When Cu5Ge [R32, rhombohedral] is calculated with r2SCAN, the formation energy from the elements is 0.01 eV atom⁻¹.
We ran HSE06 on BaGa2O4 [P21/m] and found that its calculated min. direct gap is 4.93 eV and its calculated Eg^SOC is 4.91 eV.